Crystal, Space group, System, Method, Ionisation energy [eV]
UFe4P12, Im-3, "(110) surface, ending in half a plane of Fe2P2 over 2 P, from the bulk band edges", r2SCAN, 5.01